First-principles data

With DFT-HSE06, we obtain for Al substituting for Sn (site 1 of 2) in HfSn2Pt2S10 (P3m1) (1 in 6) a computed widest gap near the Fermi level of 0.802 eV and a computed gap between filled and empty levels of 0.000 eV.
With DFT-r2SCAN, we obtain for the rhombohedral KLaS2(11-20) surface (R-3m) (12.7 Å film) an ionization energy of 4.6 eV.
With DFT-r2SCAN, we obtain for NiAgZn4 (C2/m) a volume of 14 Å³ per atom.
Calculations on the tetragonal HfZrO4(1 1 0) surface (I41/amd) (5.3 Å film) with DFT-HSE06 yield an electron affinity of 1.5 eV.
With DFT-HSE06, we obtain for a neutral Au vacancy in AuSn2Sb (R3m) (28-atom cell) a density of states within about 0.4 eV of the Fermi level of 0.424 states/eV per atom.
Calculations on Sn substituting for Sb (4-fold site) in Ru9Zn7Sb8 (Fm-3m) (1 in 8) with DFT-PBEsol yield a density of states within about 0.4 eV of the Fermi level of 0.722 states/eV per atom.
Calculations on Sn replacing In (site 2 of 2) in trigonal La9In3N2 (P-3m1) (1 in 6) with DFT-r2SCAN yield a substitution energy of -0.6 eV.
With MS-PBEl, we obtain for the hexagonal Yb5Si3(10-11) surface (P63/mcm) (11.9 Å film) a work function of 2.5 eV.